monoclinic Cu9Ag2AlNi3 (Cm, no. 8); r2SCAN; mean atomic volume: 12 Å3/atom
monoclinic AlCuSeTe (Cc, no. 9), Sb dopant on a Te site, 1 in 8; vdW-DF-cx; computed largest gap near E_F: 0.987 eV; computed electronic gap between occupied and empty levels: 0.000 eV
(10-10)-oriented hexagonal InAu2La3Mg3 surface (P-62m, no. 189), 13.1 Å film; r2SCAN; work function Φ: 2.8 eV
(11-20)-oriented rhombohedral ZnCaSbH surface (R3m, no. 160), 6.4 Å film; mBEEF; EA: 3.3 eV
tetragonal NiPdHf (I4mm, no. 107); PET-OMat-S (machine-learned potential); formation energy from the elements: -0.6 eV per atom
orthorhombic IrTi2WO8 (Cmm2, no. 35), neutral O vacancy defect (site 4 of 4), 24-atom cell; PBEsol (remark: doubtful: the cell isn't fully relaxed); DOS within ~0.4 eV of E_F: 0.176 states/eV per atom
(110)-oriented orthorhombic Sn4Sr surface (Cmcm, no. 63), 4.6 Å film; r2SCAN+SOC; work function Φ: 3.5 eV
(001)-oriented tetragonal AuZr8 surface (I4/mmm, no. 139), 8.4 Å film; r2SCAN+SOC; DOS within ~0.2 eV of E_F: 0.934 states/eV per atom